First-principles data

* B at the Σ13(431)[-111] symmetric tilt GB in bcc W, areal solute density 0.98 atoms/nm²: GGA-PBEsol (remark: the same calculation in r2SCAN missed its lab check) E<sub>seg</sub> at the most stable site (reference: most stable site in bulk W, negative = bound) -3.23 eV